DFT results

1. W on Ga's site with added H near the interface of amorphous Al2O3 on β-Ga2O3(-201), interface 1, 0.3 Å deep in β-Ga₂O₃: HSE06 (remark: one site in one model; this method missed its lab check) isotropic 183W hyperfine parameter at the most spin-polarized atom in charge state -1 -110.9 MHz
2. Se vacancy with added 2 H near the interface of amorphous Al2O3 on monolayer WSe2, 1L-WSe₂ side of interface 1, defect-interface separation 1.6 Å: HSE06+D3(BJ) (remark: one site in one model; this method missed its lab check) isotropic 183W hyperfine parameter at the most spin-polarized atom in charge state -3 -44.0 MHz